Computed values

Crystal; Space group; Method; Incompressibility [GPa]
AlGa4N4Sb; Imm2; PET-MAD-S 1.6 (machine-learned potential); 141
W3Te5O; Cm; rVV10; 40
Au4TeSe5; I4/m; SevenNet-l3i5 (machine-learned potential); 51
Ni4ReSc; F-43m; PBEsol; 214